First-principles data

| compound | symmetry | case | theory | result |
|---|---|---|---|---|
| Ni5Fe7 | Cmmm | - | r²SCAN+DMFT at 600 K with a fixed double counting | relative resistivity variation (assumed scattering rate 1/τ → 0.1/τ) 5 %; DMFT power factor in the paramagnetic state at 600 K 0.1 μW/(cm K²); paramagnetic-state electron thermal conductivity at 600 K from dynamical mean-field theory 17.6 W/m-K |
| AlCr3B4 | Pmmm | - | r²SCAN+DMFT at 600 K with a fixed double counting | relative resistivity variation (assumed scattering rate 1/τ → 0.1/τ) 78 % |
| Ti2TcCo | Fm-3m | - | r²SCAN+DMFT at 600 K with a fixed double counting | relative resistivity variation (assumed scattering rate 1/τ → 0.1/τ) 87 % |
| NiMnSi2 | P2_1/m | double counting: fixed, bands: r2scan, kelvin: 600 | r²SCAN+DMFT at 600 K with a fixed double counting | relative resistivity variation (assumed scattering rate 1/τ → 0.1/τ) 56 % |
| Mn5Ga2Si | I4/mmm | - | r²SCAN+DMFT at 600 K with a fixed double counting | relative resistivity variation (assumed scattering rate 1/τ → 0.1/τ) 3 %; DMFT power factor in the paramagnetic state at 600 K 0.0 μW/(cm K²); DMFT electronic thermal conductivity κe at 600 K 9.18 W/m-K |
| Ga2Fe5Mn5 | C2/m | - | r²SCAN+DMFT at 600 K with a fixed double counting | relative resistivity variation (assumed scattering rate 1/τ → 0.1/τ) 3 %; DMFT power factor in the paramagnetic state at 600 K 0.0 μW/(cm K²); paramagnetic-state electron thermal conductivity at 600 K from dynamical mean-field theory 11.3 W/m-K |
| Co2LaAsN | Cmcm | - | r²SCAN+DMFT at 600 K with a fixed double counting | relative resistivity variation (assumed scattering rate 1/τ → 0.1/τ) 56 % |
| IrFe | P-6m2 | - | r²SCAN+DMFT at 600 K with a fixed double counting | relative resistivity variation (assumed scattering rate 1/τ → 0.1/τ) 39 %; paramagnetic-state electron thermal conductivity at 600 K from dynamical mean-field theory 41.1 W/m-K |
| Fe5Pt3 | P4/mmm | double counting: fixed, bands: r2scan, kelvin: 600 | r²SCAN+DMFT at 600 K with a fixed double counting | relative resistivity variation (assumed scattering rate 1/τ → 0.1/τ) 5 %; DMFT power factor in the paramagnetic state at 600 K 0.7 μW/(cm K²); paramagnetic-state electron thermal conductivity at 600 K from dynamical mean-field theory 17.5 W/m-K |
| Ni13Co3 | Amm2 | - | r²SCAN+DMFT at 600 K with a fixed double counting | relative resistivity variation (assumed scattering rate 1/τ → 0.1/τ) 25 %; DMFT power factor in the paramagnetic state at 600 K 0.1 μW/(cm K²); paramagnetic-state electron thermal conductivity at 600 K from dynamical mean-field theory 38.1 W/m-K |
| Ga3Mn2 | P4_132 | double counting: fixed, bands: r2scan, kelvin: 600 | r²SCAN+DMFT at 600 K with a fixed double counting | relative resistivity variation (assumed scattering rate 1/τ → 0.1/τ) 1 %; DMFT power factor in the paramagnetic state at 600 K 0.1 μW/(cm K²); paramagnetic-state electron thermal conductivity at 600 K from dynamical mean-field theory 7.4 W/m-K |
| Mn2La2RbO7 | I4/mmm | - | PBEsol+DMFT at 600 K | relative resistivity variation (assumed scattering rate 1/τ → 0.1/τ) 8 %; paramagnetic-state electron thermal conductivity at 600 K from dynamical mean-field theory 1.6 W/m-K; DMFT power factor in the paramagnetic state at 600 K 0.3 μW/(cm K²) |
| Mn3NbHf2 | P6_3/mmc | double counting: fixed, bands: r2scan, kelvin: 600 | r²SCAN+DMFT at 600 K with a fixed double counting | relative resistivity variation (assumed scattering rate 1/τ → 0.1/τ) 42 %; paramagnetic-state electron thermal conductivity at 600 K from dynamical mean-field theory 15.1 W/m-K |
| cubic strontium ferrate(IV) | - | - | r²SCAN+DMFT at 600 K | relative resistivity variation (assumed scattering rate 1/τ → 0.1/τ) 11 %; paramagnetic-state electron thermal conductivity at 600 K from dynamical mean-field theory 2.9 W/m-K; DMFT power factor in the paramagnetic state at 600 K 4.6 μW/(cm K²) |
| Mn7Fe | Im-3m | - | r²SCAN+DMFT at 600 K with a fixed double counting | relative resistivity variation (assumed scattering rate 1/τ → 0.1/τ) 4 %; DMFT power factor in the paramagnetic state at 600 K 0.1 μW/(cm K²); paramagnetic-state electron thermal conductivity at 600 K from dynamical mean-field theory 13.0 W/m-K |
| MnFeSi | P-3m1 | - | r²SCAN+DMFT at 600 K with a fixed double counting | relative resistivity variation (assumed scattering rate 1/τ → 0.1/τ) 7 %; DMFT power factor in the paramagnetic state at 600 K 0.2 μW/(cm K²); DMFT electronic thermal conductivity κe at 600 K 8.79 W/m-K |
| Al5Co6Si | Cmmm | - | r²SCAN+DMFT at 600 K with a fixed double counting | relative resistivity variation (assumed scattering rate 1/τ → 0.1/τ) 78 % |
| Fe3Al | Fm-3m | j: 0.3, double counting: fixed, bands: r2scan, kelvin: 600 | r²SCAN+DMFT at 600 K with J = 0.3 eV and a fixed double counting | relative resistivity variation (assumed scattering rate 1/τ → 0.1/τ) 38 %; paramagnetic-state electron thermal conductivity at 600 K from dynamical mean-field theory 9.8 W/m-K |
| WFe2 | P63/mmc | - | r²SCAN+DMFT at 600 K with a fixed double counting | relative resistivity variation (assumed scattering rate 1/τ → 0.1/τ) 38 %; paramagnetic-state electron thermal conductivity at 600 K from dynamical mean-field theory 21.0 W/m-K |
| Co8NbZr3 | R3m | - | r²SCAN+DMFT at 600 K with a fixed double counting | relative resistivity variation (assumed scattering rate 1/τ → 0.1/τ) 78 % |
| Fe3MnTa2 | P6_3/mmc | - | r²SCAN+DMFT at 600 K with a fixed double counting | relative resistivity variation (assumed scattering rate 1/τ → 0.1/τ) 44 %; DMFT power factor in the paramagnetic state at 600 K 0.0 μW/(cm K²); paramagnetic-state electron thermal conductivity at 600 K from dynamical mean-field theory 17.6 W/m-K |
| Ni2Mg3Ge | Fd-3m | - | r²SCAN+DMFT at 600 K with a fixed double counting | relative resistivity variation (assumed scattering rate 1/τ → 0.1/τ) 88 % |
| Pt3Co | Pm-3m | - | r²SCAN+DMFT at 600 K with a fixed double counting | relative resistivity variation (assumed scattering rate 1/τ → 0.1/τ) 57 % |
| Ga5MnV | Cmmm | - | r²SCAN+DMFT at 600 K with a fixed double counting | relative resistivity variation (assumed scattering rate 1/τ → 0.1/τ) 3 %; DMFT power factor in the paramagnetic state at 600 K 0.0 μW/(cm K²); paramagnetic-state electron thermal conductivity at 600 K from dynamical mean-field theory 7.8 W/m-K |
| Ru8Co | I4/mmm | - | r²SCAN+DMFT at 600 K with a fixed double counting | relative resistivity variation (assumed scattering rate 1/τ → 0.1/τ) 81 % |
| AlCoMn2 | F-43m | - | r²SCAN+DMFT at 600 K with a fixed double counting | relative resistivity variation (assumed scattering rate 1/τ → 0.1/τ) 22 %; paramagnetic-state electron thermal conductivity at 600 K from dynamical mean-field theory 5.7 W/m-K |
| Al2CoMn | I4/mmm | j: 0.9, double counting: fixed, bands: r2scan, kelvin: 600 | r²SCAN+DMFT at 600 K with J = 0.9 eV and a fixed double counting | relative resistivity variation (assumed scattering rate 1/τ → 0.1/τ) 16 %; DMFT power factor in the paramagnetic state at 600 K 0.3 μW/(cm K²); paramagnetic-state electron thermal conductivity at 600 K from dynamical mean-field theory 11.3 W/m-K |
| Mn3MoB4 | Pm | - | r²SCAN+DMFT at 600 K with a fixed double counting | relative resistivity variation (assumed scattering rate 1/τ → 0.1/τ) 10 %; DMFT power factor in the paramagnetic state at 600 K 0.2 μW/(cm K²); paramagnetic-state electron thermal conductivity at 600 K from dynamical mean-field theory 12.9 W/m-K |
| Fe5Ga2Si | I4/mmm | j: 0.3, double counting: fixed, bands: r2scan, kelvin: 600 | r²SCAN+DMFT at 600 K with J = 0.3 eV and a fixed double counting | relative resistivity variation (assumed scattering rate 1/τ → 0.1/τ) 59 % |
| Mn6ScSi6 | P6/mmm | j: 1.0, double counting: fixed, bands: r2scan, kelvin: 600 | r²SCAN+DMFT at 600 K with J = 1 eV and a fixed double counting | relative resistivity variation (assumed scattering rate 1/τ → 0.1/τ) 6 %; DMFT power factor in the paramagnetic state at 600 K 0.1 μW/(cm K²); paramagnetic-state electron thermal conductivity at 600 K from dynamical mean-field theory 8.8 W/m-K |
| Sc6Co5 | Immm | - | r²SCAN+DMFT at 600 K with a fixed double counting | relative resistivity variation (assumed scattering rate 1/τ → 0.1/τ) 87 % |
| Heusler FeCo2Ge | - | - | r²SCAN+DMFT at 600 K with a fixed double counting | relative resistivity variation (assumed scattering rate 1/τ → 0.1/τ) 10 %; DMFT power factor in the paramagnetic state at 600 K 10.4 μW/(cm K²); paramagnetic-state electron thermal conductivity at 600 K from dynamical mean-field theory 10.1 W/m-K |